Simulation summary

Crystal, Theory, Remark, Result
amorphous Si89Sr11 oxynitride with 12% N, a learned potential, -, density 2.594 g cm⁻³; number density of atoms 69.28 atoms/nm³; average cation CN 4.299
amorphous Mo63Si27Al10, r2SCAN, a learned potential made the glass, density 7.829 g cm⁻³; ⟨CN⟩ 12.3; average distance between bonded atoms 2.790 Å; energy of formation -0.0748 eV per atom
ZrO2-Bi2O3-TiO2 glass (molar ratio 90.1:4.7:5.2), r2SCAN+rVV10, a learned potential made the glass, density 5.765 g cm⁻³; Young's modulus 124 GPa; mean coordination of the cations 6.40; average distance between bonded atoms 2.136 Å; energy of formation -3.47 eV per atom
Si0.93La0.07O0.45N1.01 glass, r2SCAN+rVV10, a learned potential made the glass, density 3.221 g cm⁻³; Young's modulus 188 GPa; mean coordination of the cations 4.23; average distance between bonded atoms 1.827 Å; energy of formation -1.65 eV per atom
glassy Fe40Co35B25, r2SCAN, a learned potential made the glass, density 7.673 g cm⁻³; ⟨CN⟩ 12.1; average distance between bonded atoms 2.413 Å; energy of formation -0.00803 eV per atom
"In2O3-Ga2O3-ZnO glass (29.5 mol% Ga2O3 and 21.4 mol% ZnO, balance In2O3)", r2SCAN+rVV10, a learned potential made the glass, density 6.253 g cm⁻³; Young's modulus 108 GPa; mean coordination of the cations 5.14; average distance between bonded atoms 2.067 Å; energy of formation -1.84 eV per atom
Ga2O3-GeO2-SnO2 glass (molar ratio 42.9:28.6:28.6), r2SCAN+rVV10, a learned potential made the glass, density 5.459 g cm⁻³; Young's modulus 111 GPa; mean coordination of the cations 4.88; average distance between bonded atoms 1.925 Å; energy of formation -1.88 eV per atom
In2O3-SnO2-Ga2O3-ZnO glass (molar ratio 22.1:41.4:15.9:20.7), r2SCAN+rVV10, a learned potential made the glass, density 6.364 g cm⁻³; Young's modulus 113 GPa; mean coordination of the cations 5.30; average distance between bonded atoms 2.054 Å; energy of formation -1.79 eV per atom
SiO2-MgO-Y2O3 glass (molar ratio 57:35.5:7.5), a learned potential, -, density 2.989 g cm⁻³; number density of atoms 76.77 atoms/nm³; average cation CN 4.631
glassy Co50Fe26B24, r2SCAN, a learned potential made the glass, density 7.893 g cm⁻³; ⟨CN⟩ 12.1; average distance between bonded atoms 2.405 Å; energy of formation -0.000573 eV per atom
amorphous Si61La34Al5 oxynitride with 56% N, r2SCAN+rVV10, a learned potential made the glass, density 4.398 g cm⁻³; Young's modulus 120 GPa; mean coordination of the cations 4.96; average distance between bonded atoms 2.120 Å; energy of formation -2.19 eV per atom
ZnO-In2O3-GeO2 glass (molar ratio 77.3:13.6:9.1), r2SCAN+rVV10, a learned potential made the glass, density 5.838 g cm⁻³; Young's modulus 93.2 GPa; mean coordination of the cations 4.55; average distance between bonded atoms 2.020 Å; energy of formation -1.62 eV per atom
amorphous In47Zn31Ga22 oxide, r2SCAN+rVV10, a learned potential made the glass, density 6.171 g cm⁻³; Young's modulus 106 GPa; mean coordination of the cations 4.95; average distance between bonded atoms 2.060 Å; energy of formation -1.76 eV per atom
Y2O3 glass, r2SCAN+rVV10, a learned potential made the glass, density 5.079 g cm⁻³; Young's modulus 111 GPa; mean coordination of the cations 6.09; average distance between bonded atoms 2.282 Å; energy of formation -3.80 eV per atom
HfO2-SiO2 glass (molar ratio 73:27), r2SCAN+rVV10, a learned potential made the glass, density 7.466 g cm⁻³; Young's modulus 118 GPa; mean coordination of the cations 5.68; average distance between bonded atoms 2.012 Å; energy of formation -3.49 eV per atom
Nb2O5-ZrO2-Ta2O5 glass (molar ratio 43.5:47.3:9.2), r2SCAN+rVV10, a learned potential made the glass, density 5.046 g cm⁻³; Young's modulus 80.8 GPa; mean coordination of the cations 5.88; average distance between bonded atoms 2.022 Å; energy of formation -3.09 eV per atom
amorphous W77Zr13B10, r2SCAN, a learned potential made the glass, density 15.74 g cm⁻³; ⟨CN⟩ 12.3; average distance between bonded atoms 2.867 Å; energy of formation 0.284 eV per atom
Al2O3-MgO-B2O3 glass (molar ratio 54.4:40:5.6), r2SCAN+rVV10, a learned potential made the glass, density 3.000 g cm⁻³; Young's modulus 135 GPa; mean coordination of the cations 4.45; average distance between bonded atoms 1.835 Å; energy of formation -3.11 eV per atom
amorphous Fe67B25Hf8, r2SCAN, a learned potential made the glass, density 8.292 g cm⁻³; ⟨CN⟩ 11.9; average distance between bonded atoms 2.491 Å; energy of formation -0.0414 eV per atom
amorphous Co70Ta18Zr12, r2SCAN, a learned potential made the glass, density 10.53 g cm⁻³; ⟨CN⟩ 12.3; average distance between bonded atoms 2.668 Å; energy of formation -0.00442 eV per atom
amorphous Ge9As5Sb5Se81, r2SCAN+rVV10, a learned potential made the glass, density 4.364 g cm⁻³; Young's modulus 14.0 GPa; ⟨CN⟩ 2.29; average distance between bonded atoms 2.413 Å; energy of formation -0.0406 eV per atom
amorphous Hf95Ta5 oxide, r2SCAN+rVV10, a learned potential made the glass, density 9.338 g cm⁻³; Young's modulus 140 GPa; mean coordination of the cations 6.35; average distance between bonded atoms 2.097 Å; energy of formation -3.68 eV per atom
amorphous Ti57Al30Ta13, r2SCAN, a learned potential made the glass, density 5.772 g cm⁻³; ⟨CN⟩ 12.3; average distance between bonded atoms 2.886 Å; energy of formation -0.108 eV per atom
HfO2-SiO2-La2O3 glass (molar ratio 71.8:25.6:2.6), r2SCAN+rVV10, a learned potential made the glass, density 7.321 g cm⁻³; Young's modulus 109 GPa; mean coordination of the cations 5.76; average distance between bonded atoms 2.048 Å; energy of formation -3.52 eV per atom
ZrO2-La2O3 glass (molar ratio 78:22), r2SCAN+rVV10, a learned potential made the glass, density 5.742 g cm⁻³; Young's modulus 114 GPa; mean coordination of the cations 6.59; average distance between bonded atoms 2.270 Å; energy of formation -3.71 eV per atom
amorphous Ge22Si11Se67, a learned potential, -, density 3.594 g cm⁻³; number density of atoms 30.07 atoms/nm³; ⟨r⟩ 2.658
Hf0.78Zr0.22O2 glass, r2SCAN+rVV10, a learned potential made the glass, density 8.625 g cm⁻³; Young's modulus 154 GPa; mean coordination of the cations 6.57; average distance between bonded atoms 2.119 Å; energy of formation -3.72 eV per atom
amorphous Sn57Si29W14 oxide, r2SCAN+rVV10, a learned potential made the glass, density 5.111 g cm⁻³; Young's modulus 81.3 GPa; mean coordination of the cations 5.03; average distance between bonded atoms 1.924 Å; energy of formation -2.11 eV per atom
ZnO-MgO-Al2O3 glass (molar ratio 59.7:29.8:10.5), r2SCAN+rVV10, a learned potential made the glass, density 4.330 g cm⁻³; Young's modulus 102 GPa; mean coordination of the cations 4.23; average distance between bonded atoms 1.953 Å; energy of formation -2.24 eV per atom
SiO2-B2O3-CaO glass (molar ratio 67.5:22.7:9.8), r2SCAN+rVV10, a learned potential made the glass, density 2.206 g cm⁻³; Young's modulus 48.1 GPa; mean coordination of the cations 3.82; average distance between bonded atoms 1.646 Å; energy of formation -2.85 eV per atom
amorphous Zr60Sr40 oxide, r2SCAN+rVV10, a learned potential made the glass, density 4.966 g cm⁻³; Young's modulus 95.8 GPa; mean coordination of the cations 6.33; average distance between bonded atoms 2.313 Å; energy of formation -3.53 eV per atom
glassy Mo58Ti16P14Nb12, r2SCAN, a learned potential made the glass, density 8.250 g cm⁻³; ⟨CN⟩ 12.6; average distance between bonded atoms 2.858 Å; energy of formation -0.110 eV per atom